Within r2SCAN+U+rVV10, Cs₂CdMnCl₆ [Fm-3m, cubic] is found to have an average spin moment per Mn atom including induced moments of 5 Bohr magnetons.